- Cs2PdF4 [P4/mmm]: r²SCAN average Bader volume of Cs 34.5 Å³, average Bader volume of Pd 19.8 Å³, average Bader volume of F 15.9 Å³
- Cs2Np2PuTe6 [C2/m]: r2SCAN+rVV10 per-atom electron population of the occupied Cs(5p) states 6.0, cesium 5p band centre (filled states only, Fermi level at zero) -8.97 eV, per-atom electron population of the occupied Np(6d) states 2.1, per-atom electron population of the occupied Np(5f) states 4.1, neptunium 5f band centre (filled states only, Fermi level at zero) -0.84 eV, per-atom electron population of the occupied Pu(6d) states 2.3
- Bi2ZnO5 [Pbca]: r2SCAN + spin-orbit coupling VB spin splitting 0.00 meV, valence-band linear Rashba/Dresselhaus spin-splitting coefficient 0.00 eV Å, conduction-band spin splitting Δ_c 0.00 meV, SOC-induced spin-splitting parameter α (conduction band) 0.00 eV Å
- CaY2Zn6 [P6/mmm]: r²SCAN single-crystal elastic constant C11 139 GPa, single-crystal elastic constant C12 42.2 GPa, single-crystal elastic constant C13 42.3 GPa, single-crystal elastic constant C33 73.6 GPa, single-crystal elastic constant C44 37.3 GPa
- Ra4CmIr3O12 [C2/m]: r²SCAN formation energy -2.14 eV/atom
- C7H4Ag2O6S [P-1]: r2SCAN+rVV10 n-type DOS effective mass 2.9 m₀, effective DOS N_c (T = 300 K) 1.2e+20 per cm³, energy separation to the next conduction band 0.02 eV, m_h* 4.6 m₀, hole density-of-states effective mass 4.9 m₀, N_v at 300 K 2.7e+20 per cm³
- CuReO4 [I41cd]: HSE06 computed VBM–CBM gap 2.67 eV
- CrRh12Pt3 [P4/mmm]: r²SCAN degree of spin polarisation at the Fermi energy 3 %